{"formula": "Bi6O12Se", "sg": "R-3", "xc": "DFT (r2SCAN)", "VB1–VB2 splitting [eV]": 0.00}
{"formula": "P2Se6Sr2", "sg": "R-3", "xc": "r²SCAN+rVV10", "VB1–VB2 splitting [eV]": 0.30}
{"formula": "BiCl8TlZn2", "sg": "R-3", "xc": "r²SCAN+rVV10", "VB1–VB2 splitting [eV]": 0.02}
{"formula": "C2H4ONF", "sg": "P-1", "xc": "r²SCAN+rVV10", "VB1–VB2 splitting [eV]": 0.19}
{"formula": "C7H10N2O5", "sg": "P21", "xc": "r²SCAN+rVV10", "VB1–VB2 splitting [eV]": 0.07}
{"formula": "AgH2PS4", "sg": "P1", "xc": "DFT (r2SCAN)", "VB1–VB2 splitting [eV]": 0.03}
{"formula": "zinc tantalate (ZnTa2O6)", "sg": "C2/m", "xc": "DFT (r2SCAN)", "VB1–VB2 splitting [eV]": 0.38}
{"formula": "Cs2Cu2S4Ti", "sg": "P42/mcm", "xc": "r²SCAN+rVV10", "VB1–VB2 splitting [eV]": 0.00}
{"formula": "CsBC4N4", "sg": "I41/a", "xc": "DFT (r2SCAN)", "VB1–VB2 splitting [eV]": 0.00}
{"formula": "DyS6Sc2Tl3", "sg": "C2/m", "xc": "DFT (r2SCAN)", "VB1–VB2 splitting [eV]": 0.92}
{"formula": "Cd2UOsO8", "sg": "Cmmm", "xc": "DFT (r2SCAN)", "VB1–VB2 splitting [eV]": 1.72}
{"formula": "ZrHTeCl", "sg": "R3m", "xc": "r²SCAN+rVV10", "VB1–VB2 splitting [eV]": 0.08}
{"formula": "C2H7AgN6O", "sg": "P21/c", "xc": "r²SCAN+rVV10", "VB1–VB2 splitting [eV]": 0.00}
{"formula": "Cs2HfLa2S6", "sg": "C2/m", "xc": "r²SCAN+rVV10", "VB1–VB2 splitting [eV]": 0.00}
{"formula": "BaNb2O3(AsO4)2", "sg": "R-3m", "xc": "DFT (r2SCAN)", "VB1–VB2 splitting [eV]": 0.00}
{"formula": "PbMgHg2F8", "sg": "P2/m", "xc": "DFT (r2SCAN)", "VB1–VB2 splitting [eV]": 0.48}